Within DFT-HSE06, Al$_2$Se$_2$Te (space group No. 71) is found to have an isotropic shear modulus μ (Hill approximation) of 36.39 GPa, a Hill Young's modulus E$_H$ of 89.33 GPa, a Poisson's ratio ν$_H$ in the Hill approximation of 0.228, a longitudinal sound velocity v$_l$ (polycrystalline) of 4.665 km/s, a polycrystalline transverse sound velocity of 2.771 km/s and a Debye temperature from elastic wave velocities of 317.6 K.
monoclinic Ga2SSeTe (space group Cc) was studied in MACE-MPA-0+D3(BJ) (machine-learned potential), where its isotropic shear modulus μ (Hill approximation) equals 21.19 GPa, its Hill Young's modulus E$_H$ equals 53.08 GPa, its Poisson's ratio ν$_H$ in the Hill approximation equals 0.253, its longitudinal sound velocity v$_l$ (polycrystalline) equals 3.639 km/s, its polycrystalline transverse sound velocity equals 2.094 km/s and its Debye temperature from elastic wave velocities equals 233.8 K.
Within DFT-PBEsol, ZnCdSn2As4 (space group I-4) is found to have an isotropic shear modulus μ (Hill approximation) of 27.87 GPa, a Hill Young's modulus E$_H$ of 72.15 GPa, a maximum phonon frequency at Γ (simulation cell) of 229.8 1/cm, an energy relative to the composition-weighted average of CdSnAs$_2$ and ZnSnAs$_2$ in their I-42d forms of 4.793 meV atom⁻¹, a Poisson's ratio ν$_H$ in the Hill approximation of 0.295 and a longitudinal sound velocity v$_l$ (polycrystalline) of 4.126 km/s.
Sc$_6$Ir$_3$RhCu$_2$ (space group No. 8) was studied in SevenNet-0 (machine-learned potential), where its isotropic shear modulus μ (Hill approximation) equals 23.05 GPa, its Hill Young's modulus E$_H$ equals 65.10 GPa, its maximum phonon frequency at Γ (simulation cell) equals 199.4 1/cm, its energy relative to the composition-weighted average of Sc$_3$Ir$_2$Cu and Sc$_3$Rh$_2$Cu in their Cmmm forms equals -7.231 meV atom⁻¹, its Poisson's ratio ν$_H$ in the Hill approximation equals 0.412 and its longitudinal sound velocity v$_l$ (polycrystalline) equals 4.214 km/s.
YScCS (space group No. 160) was studied in MACE-MPA-0 (machine-learned potential), where its isotropic shear modulus μ (Hill approximation) equals 79.94 GPa, its Hill Young's modulus E$_H$ equals 194.3 GPa, its elastic tensor component C$_{11}$ equals 206.8 GPa, its elastic tensor component C$_{12}$ equals 60.69 GPa, its elastic tensor component C$_{13}$ equals 66.93 GPa and its elastic tensor component C$_{33}$ equals 222.8 GPa.
Within SevenNet-0 (machine-learned potential), Hg4ZnCd5S6Te4 (space group Cm) is found to have an isotropic shear modulus μ (Hill approximation) of 10.80 GPa, a Hill Young's modulus E$_H$ of 29.77 GPa, a maximum phonon frequency at Γ (simulation cell) of 261.7 1/cm, an energy relative to the composition-weighted average of Hg$_2$Cd$_3$S$_3$Te$_2$ and Hg$_2$Zn$_3$S$_3$Te$_2$ in their R3m forms of -6.741 meV atom⁻¹, a Poisson's ratio ν$_H$ in the Hill approximation of 0.379 and a longitudinal sound velocity v$_l$ (polycrystalline) of 3.044 km/s.
ScRhCuSi$_2$ (space group No. 119) was studied in PET-OMAD-S (machine-learned potential), where its isotropic shear modulus μ (Hill approximation) equals 51.09 GPa, its Hill Young's modulus E$_H$ equals 137.1 GPa, its elastic tensor component C$_{11}$ equals 173.4 GPa, its elastic tensor component C$_{12}$ equals 109.6 GPa, its elastic tensor component C$_{13}$ equals 130.7 GPa and its elastic tensor component C$_{33}$ equals 250.3 GPa.
Within MACE-MPA-0+D3(BJ) (machine-learned potential), Li2ScSbS4 (space group P2/m) is found to have an isotropic shear modulus μ (Hill approximation) of 35.13 GPa, a Hill Young's modulus E$_H$ of 88.05 GPa, a maximum phonon frequency at Γ (simulation cell) of 311.3 1/cm, a Poisson's ratio ν$_H$ in the Hill approximation of 0.253, a longitudinal sound velocity v$_l$ (polycrystalline) of 5.519 km/s and a polycrystalline transverse sound velocity of 3.173 km/s.
Within PET-OMat-S (machine-learned potential), MoCu3RuNi3 (space group Pmm2) is found to have an isotropic shear modulus μ (Hill approximation) of 60.88 GPa, a Hill Young's modulus E$_H$ of 164.7 GPa, a maximum phonon frequency at Γ (simulation cell) of 285.7 1/cm, an energy relative to the composition-weighted average of MoRu$_4$Ni$_3$ and MoCu$_4$Ni$_3$ in their Pmm2 forms of 71.27 meV atom⁻¹, a Poisson's ratio ν$_H$ in the Hill approximation of 0.352 and a longitudinal sound velocity v$_l$ (polycrystalline) of 5.292 km/s.
Ti$_5$Co (space group No. 194) was studied in MEAM (force field) (remark: doubtful: it relaxed to a cell whose proportions differ from the given one's by over 8%), where its isotropic shear modulus μ (Hill approximation) equals 57.97 GPa, its Hill Young's modulus E$_H$ equals 150.2 GPa, its elastic tensor component C$_{11}$ equals 199.9 GPa, its elastic tensor component C$_{12}$ equals 85.09 GPa, its elastic tensor component C$_{13}$ equals 79.24 GPa and its elastic tensor component C$_{33}$ equals 213.6 GPa.
Cs$_5$F$_4$Cl (space group No. 12) was studied in DFT-PBEsol, where its isotropic shear modulus μ (Hill approximation) equals 8.54 GPa, its Hill Young's modulus E$_H$ equals 22.25 GPa, its Poisson's ratio ν$_H$ in the Hill approximation equals 0.302, its longitudinal sound velocity v$_l$ (polycrystalline) equals 2.611 km/s and its polycrystalline transverse sound velocity equals 1.389 km/s.
Within MACE-MPA-0 (machine-learned potential), SnPbSi$_6$C$_4$Ge$_4$ (space group No. 38) (remark: doubtful: it relaxed to a cell whose proportions differ from the given one's by over 8%) is found to have an isotropic shear modulus μ (Hill approximation) of 22.56 GPa, a Hill Young's modulus E$_H$ of 61.79 GPa, a maximum phonon frequency at Γ (simulation cell) of 628.1 1/cm, an energy relative to the composition-weighted average of SnSi$_3$C$_2$Ge$_2$ and PbSi$_3$C$_2$Ge$_2$ in their Fmm2 forms of 4.097 meV atom⁻¹, a Poisson's ratio ν$_H$ in the Hill approximation of 0.369 and a longitudinal sound velocity v$_l$ (polycrystalline) of 4.633 km/s.
Within MACE-MPA-0 (machine-learned potential), HfTiCrIr (space group No. 139) is found to have an isotropic shear modulus μ (Hill approximation) of 59.63 GPa, a Hill Young's modulus E$_H$ of 159.1 GPa, a maximum phonon frequency at Γ (simulation cell) of 252.1 1/cm, an energy relative to the composition-weighted average of Hf$_2$CrIr and Ti$_2$CrIr in their P4/mmm forms of 46.87 meV atom⁻¹, a Poisson's ratio ν$_H$ in the Hill approximation of 0.334 and a longitudinal sound velocity v$_l$ (polycrystalline) of 4.390 km/s.
Within PET-MAD-S 1.6 (machine-learned potential), BaZn$_2$Ga$_5$ (space group No. 71) is found to have an isotropic shear modulus μ (Hill approximation) of 22.85 GPa, a Hill Young's modulus E$_H$ of 59.99 GPa, a maximum phonon frequency at Γ (simulation cell) of 236.7 1/cm, a Poisson's ratio ν$_H$ in the Hill approximation of 0.312, a longitudinal sound velocity v$_l$ (polycrystalline) of 3.649 km/s and a polycrystalline transverse sound velocity of 1.906 km/s.
Within PET-OMat-S (machine-learned potential), Sr4Sn2Sb3P (space group Cm) is found to have an isotropic shear modulus μ (Hill approximation) of 12.11 GPa, a Hill Young's modulus E$_H$ of 32.05 GPa, a maximum phonon frequency at Γ (simulation cell) of 217.2 1/cm, an energy relative to the composition-weighted average of Sr$_2$SnSb$_2$ and Sr$_2$SnP$_2$ in their Cmc21 forms of 23.86 meV atom⁻¹, a Poisson's ratio ν$_H$ in the Hill approximation of 0.323 and a longitudinal sound velocity v$_l$ (polycrystalline) of 3.106 km/s.
ordered Cd$_{0.5}$Hg$_{0.5}$S$_{0.5}$Se$_{0.5}$ (space group No. 156) was studied in PET-OMat-S (machine-learned potential), where its isotropic shear modulus μ (Hill approximation) equals 15.49 GPa, its Hill Young's modulus E$_H$ equals 41.82 GPa, its elastic tensor component C$_{11}$ equals 67.58 GPa, its elastic tensor component C$_{12}$ equals 38.77 GPa, its elastic tensor component C$_{13}$ equals 31.65 GPa and its elastic tensor component C$_{33}$ equals 78.85 GPa.
LiSbS (space group No. 11) was studied in DFT-PBEsol, where its isotropic shear modulus μ (Hill approximation) equals 19.66 GPa, its Hill Young's modulus E$_H$ equals 48.81 GPa, its Poisson's ratio ν$_H$ in the Hill approximation equals 0.241, its longitudinal sound velocity v$_l$ (polycrystalline) equals 3.829 km/s, its polycrystalline transverse sound velocity equals 2.236 km/s and its Debye temperature from elastic wave velocities equals 261.0 K.
Within PET-OMAD-S (machine-learned potential), Zr3N2 (space group Immm) is found to have an isotropic shear modulus μ (Hill approximation) of 94.15 GPa, a Hill Young's modulus E$_H$ of 240.3 GPa, a Poisson's ratio ν$_H$ in the Hill approximation of 0.276, a longitudinal sound velocity v$_l$ (polycrystalline) of 6.578 km/s, a polycrystalline transverse sound velocity of 3.659 km/s and a Debye temperature from elastic wave velocities of 500.4 K.
Within MEAM (force field), Mn5Fe (space group Cmmm) is found to have an isotropic shear modulus μ (Hill approximation) of 41.48 GPa, a Hill Young's modulus E$_H$ of 113.3 GPa, a Poisson's ratio ν$_H$ in the Hill approximation of 0.366, a longitudinal sound velocity v$_l$ (polycrystalline) of 5.151 km/s, a polycrystalline transverse sound velocity of 2.368 km/s and a Debye temperature from elastic wave velocities of 343.5 K.
Within WC, NaTl$_3$Br$_4$ (space group No. 65) is found to have an isotropic shear modulus μ (Hill approximation) of 7.88 GPa, a Hill Young's modulus E$_H$ of 21.00 GPa and a Poisson's ratio ν$_H$ in the Hill approximation of 0.332.
Within PET-OMAD-S (machine-learned potential), Zr4Ta2NbVGe4 (space group C2/m) is found to have an isotropic shear modulus μ (Hill approximation) of 61.87 GPa, a Hill Young's modulus E$_H$ of 161.9 GPa, a maximum phonon frequency at Γ (simulation cell) of 278.0 1/cm, an energy relative to the composition-weighted average of Zr$_2$TaNbGe$_2$ and Zr$_2$TaVGe$_2$ in their Immm forms of 10.11 meV atom⁻¹, a Poisson's ratio ν$_H$ in the Hill approximation of 0.309 and a longitudinal sound velocity v$_l$ (polycrystalline) of 4.970 km/s.
Within PET-OMAD-S (machine-learned potential), GaAlNAs (space group No. 17) is found to have an isotropic shear modulus μ (Hill approximation) of 52.02 GPa, a Hill Young's modulus E$_H$ of 134.0 GPa, a Poisson's ratio ν$_H$ in the Hill approximation of 0.288, a Vickers hardness predicted by an empirical model of 7.855 GPa, a longitudinal sound velocity v$_l$ (polycrystalline) of 6.035 km/s and a polycrystalline transverse sound velocity of 3.294 km/s.
Within DFT-r2SCAN, rock-salt ScP (space group Fm-3m) is found to have an isotropic shear modulus μ (Hill approximation) of 69.58 GPa, a Hill Young's modulus E$_H$ of 170.1 GPa, an elastic tensor component C$_{11}$ of 225.7 GPa, an elastic tensor component C$_{12}$ of 40.36 GPa, an elastic tensor component C$_{44}$ of 57.36 GPa and a Poisson's ratio ν$_H$ in the Hill approximation of 0.222.
Within DFT-r2SCAN, Mn$_4$ZnGaC$_2$ (space group No. 187) (remark: doubtful) is found to have an isotropic shear modulus μ (Hill approximation) of 98.97 GPa, a Hill Young's modulus E$_H$ of 240.8 GPa, an elastic tensor component C$_{11}$ of 270.0 GPa, an elastic tensor component C$_{12}$ of 62.50 GPa, an elastic tensor component C$_{13}$ of 84.54 GPa and an elastic tensor component C$_{33}$ of 273.2 GPa.
La2Cu4As3P (space group Amm2) was studied in MACE-MPA-0 (machine-learned potential), where its isotropic shear modulus μ (Hill approximation) equals 29.31 GPa, its Hill Young's modulus E$_H$ equals 78.74 GPa, its maximum phonon frequency at Γ (simulation cell) equals 256.7 1/cm, its energy relative to the composition-weighted average of LaCu$_2$P$_2$ and LaCu$_2$As$_2$ in their I4/mmm forms equals -6.539 meV atom⁻¹, its Poisson's ratio ν$_H$ in the Hill approximation equals 0.343 and its longitudinal sound velocity v$_l$ (polycrystalline) equals 4.151 km/s.
CaCuBi (space group P-62m) was studied in PET-MAD-S 1.6 (machine-learned potential), where its isotropic shear modulus μ (Hill approximation) equals 26.83 GPa, its Hill Young's modulus E$_H$ equals 68.58 GPa, its elastic tensor component C$_{11}$ equals 73.67 GPa, its elastic tensor component C$_{12}$ equals 31.41 GPa, its elastic tensor component C$_{13}$ equals 40.55 GPa and its elastic tensor component C$_{33}$ equals 100.0 GPa.
ordered Hg$_{0.75}$Zn$_{0.25}$Se (space group No. 121) was studied in PET-MAD-S 1.6 (machine-learned potential), where its isotropic shear modulus μ (Hill approximation) equals 16.75 GPa, its Hill Young's modulus E$_H$ equals 45.22 GPa, its elastic tensor component C$_{11}$ equals 62.90 GPa, its elastic tensor component C$_{12}$ equals 43.73 GPa, its elastic tensor component C$_{13}$ equals 43.76 GPa and its elastic tensor component C$_{33}$ equals 62.41 GPa.
CsNaMgO$_2$ (space group No. 15) was studied in MACE-MPA-0 (machine-learned potential), where its isotropic shear modulus μ (Hill approximation) equals 20.94 GPa, its Hill Young's modulus E$_H$ equals 54.14 GPa, its Poisson's ratio ν$_H$ in the Hill approximation equals 0.293, its longitudinal sound velocity v$_l$ (polycrystalline) equals 4.211 km/s, its polycrystalline transverse sound velocity equals 2.279 km/s and its Debye temperature from elastic wave velocities equals 291.7 K.
Within PET-OMAD-S (machine-learned potential), ordered HgSe$_{0.2}$Te$_{0.8}$ (space group No. 82) is found to have an isotropic shear modulus μ (Hill approximation) of 11.66 GPa, a Hill Young's modulus E$_H$ of 31.97 GPa, an elastic tensor component C$_{11}$ of 53.67 GPa, an elastic tensor component C$_{12}$ of 33.45 GPa, an elastic tensor component C$_{13}$ of 37.22 GPa and an elastic tensor component C$_{33}$ of 49.21 GPa.
W$_2$Pt$_3$Pd (space group No. 25) was studied in PET-OMAD-S (machine-learned potential), where its isotropic shear modulus μ (Hill approximation) equals 130.6 GPa, its Hill Young's modulus E$_H$ equals 340.7 GPa, its Poisson's ratio ν$_H$ in the Hill approximation equals 0.304, its longitudinal sound velocity v$_l$ (polycrystalline) equals 4.849 km/s, its polycrystalline transverse sound velocity equals 2.573 km/s and its Debye temperature from elastic wave velocities equals 348.2 K.
ordered Cd$_{0.5}$Zn$_{0.5}$Si$_{0.5}$Ge$_{0.5}$As$_2$ (space group No. 82) was studied in PET-MAD-S 1.6+D3(BJ) (machine-learned potential), where its isotropic shear modulus μ (Hill approximation) equals 35.25 GPa, its Hill Young's modulus E$_H$ equals 89.99 GPa, its elastic tensor component C$_{11}$ equals 99.62 GPa, its elastic tensor component C$_{12}$ equals 52.18 GPa, its elastic tensor component C$_{13}$ equals 51.70 GPa and its elastic tensor component C$_{33}$ equals 93.37 GPa.
ordered HgSe$_{0.4}$Te$_{0.6}$ (space group No. 44) was studied in MACE-MPA-0 (machine-learned potential), where its isotropic shear modulus μ (Hill approximation) equals 13.96 GPa, its Hill Young's modulus E$_H$ equals 37.24 GPa, its maximum phonon frequency at Γ (simulation cell) equals 143.8 1/cm, its Poisson's ratio ν$_H$ in the Hill approximation equals 0.334, its longitudinal sound velocity v$_l$ (polycrystalline) equals 2.753 km/s and its polycrystalline transverse sound velocity equals 1.374 km/s.